First-principles data

Ca₃In₄N₃ (calcium indium nitride) in I4/mmm was studied in r²SCAN+rVV10, from the Fermi surface, where its average plasma frequency ωp equals 5.39 eV.
Within r²SCAN, from the Fermi surface, KRhBi intermetallic in P4/nmm is found to have an average plasma frequency ωp of 2.52 eV.
Within r²SCAN, from the Fermi surface, Pd₂FeSn intermetallic in Fm3̄m is found to have an average plasma frequency ωp of 6.19 eV.
Within r²SCAN, from the Fermi surface, YAuGe (yttrium gold germanide) in P6₃mc is found to have an average plasma frequency ωp of 1.20 eV.
CsRuPt₃P₂ (cesium ruthenium platinum phosphide) in P4/nmm was studied in PBEsol, from the Fermi surface, where its average plasma frequency ωp equals 3.12 eV.
Ba₄Pd₃Si₅ (barium palladium silicide) in R3 was studied in r²SCAN, from the Fermi surface, where its average plasma frequency ωp equals 1.85 eV.
Within r²SCAN+rVV10, from the Fermi surface, NaW₃O₉ (sodium tungsten oxide) in Pmmm is found to have an average plasma frequency ωp of 3.05 eV.
TiBeSi (titanium beryllium silicide) in P6₃/mmc was studied in r²SCAN, from the Fermi surface, where its average plasma frequency ωp equals 3.33 eV.
Within r²SCAN+rVV10, from the Fermi surface, Ho2Sb5 in P21/m is found to have an average plasma frequency ωp of 1.81 eV.
Within r²SCAN+rVV10, from the Fermi surface, Sr₃Pt₂Bi₂I (strontium platinum bismuth iodide) in P6₃/mmc is found to have an average plasma frequency ωp of 2.73 eV.
Within r²SCAN+rVV10, from the Fermi surface, Ca2Tl6N in P-3m1 is found to have an average plasma frequency ωp of 4.21 eV.
Within r²SCAN+rVV10, from the Fermi surface, LaPt₂B (lanthanum platinum boride) in P6₂22 is found to have an average plasma frequency ωp of 2.76 eV.
Within r²SCAN, from the Fermi surface, Zr₆Ti₄Sb₇ (zirconium titanium antimonide) in P3̄1m is found to have an average plasma frequency ωp of 2.09 eV.
YAlC in Cmcm was studied in r²SCAN, from the Fermi surface, where its average plasma frequency ωp equals 2.72 eV.
ScFe₂Ir₅ intermetallic in I4/mmm was studied in r²SCAN, from the Fermi surface, where its average plasma frequency ωp equals 2.72 eV.
Cs₂Cd₆As₅ (cesium cadmium arsenide) in Imm2 was studied in r²SCAN, from the Fermi surface, where its average plasma frequency ωp equals 2.40 eV.